Simulation summary

ZrSc (No. 57) (2 + 2 superlattice) was studied in r²SCAN, where its electron-phonon coupling constant λ equals 0.527 and its average distance an electron travels between collisions at 300 K equals 1.909 nm.
Within GGA-PBEsol, MgRuTe (No. 216) (remark: doubtful) is found to have an electron-phonon coupling constant λ of 2.662 and an average distance an electron travels between collisions at 300 K of 1.077 nm.
Hf2TiZrN4 (No. 10) (on the lattice of Hf2TiNbN4) was studied in r²SCAN, where its electron-phonon coupling constant λ equals 0.806 and its average distance an electron travels between collisions at 300 K equals 4.046 nm.
TaTiB4 (No. 51) (2 + 2 superlattice) was studied in r²SCAN, where its electron-phonon coupling constant λ equals 0.323 and its average distance an electron travels between collisions at 300 K equals 15.72 nm.
ScAuCu (Cmcm) (on the lattice of ScNiCu) was studied in GGA-PBEsol, where its electron-phonon coupling constant λ equals 0.277 and its average distance an electron travels between collisions at 300 K equals 10.38 nm.
Within GGA-PBEsol, Ag2In (C2/c) is found to have an electron-phonon coupling constant λ of 0.307 and an average distance an electron travels between collisions at 300 K of 16.85 nm.
Within GGA-PBEsol, IrCuAl2 (No. 67) (remark: doubtful) is found to have an electron-phonon coupling constant λ of 0.227 and an average distance an electron travels between collisions at 300 K of 50.44 nm.
Within GGA-PBEsol, HfTiSi2 (No. 31) is found to have an electron-phonon coupling constant λ of 0.130 and an average distance an electron travels between collisions at 300 K of 15.52 nm.